crystal; space group; method; remark; result
SrThRu8P24; Pm-3; DFT-r2SCAN; -; V/N 15.5 A^3/atom
Heusler AlRu2Ti(210) surface; Fm-3m; DFT-r2SCAN; -; E_vac − EF 4.13 eV
α-B3NdO6; -; DFT-PBEsol; with a line 94% as strong at 356 cm⁻¹; wavenumber of the most intense Raman band in the region above 50 cm⁻¹ 1410 cm^-1
CuO3Rb3; P21/c; r²SCAN+U; -; B0 36 GPa
Hf3N5NbTi; Cm; DFT-r2SCAN; -; "α²F-weighted log-average phonon energy from r2SCAN 19.9 meV; clean-limit London penetration depth (r2SCAN) 46 nm; ξ0 (clean limit, r2SCAN) 53 nm; Fermi-surface variation of the superconducting energy gap Δ calculated with r2SCAN 57 %; electron–phonon coupling constant times mean square phonon energy in r2SCAN 793 meV²"
Ba3Y4O9; R3; DFT-PBEsol; -; total magnetic moment per atom 0.00 μ_B/atom
Al35Sb35Si2; P31m; r²SCAN+rVV10; -; "density 4.19 g cm⁻³; decomposition energy (negative if stable) 32 meV atom⁻¹; crystal binding energy relative to isolated atoms 3.51 eV atom⁻¹; density of states at the Fermi level 0.07 per eV per atom"
Y5PtAu4Ga30; P4/m; DFT-r2SCAN; -; "min. optical phonon freq. 20 cm^-1; ω_max(Γ) without LO-TO splitting 272 cm^-1; frequency of Y vibrating in phase with its periodic images 67 cm^-1"